## CaTiPbO5 [No. 2]
DFT-PBEsol results
remark: doubtful: the cell and its end members may not have kept one structure
mixing enthalpy with respect to P-1 CaTi2O5 and P-1 CaPb2O5: 50.14 meV per atom

## Ca2TiPb3O10 [No. 2]
DFT-HSE06 results
remark: doubtful: it includes the strain energy of another functional's geometry
mixing enthalpy with respect to P-1 CaTi2O5 and P-1 CaPb2O5: 32.52 meV per atom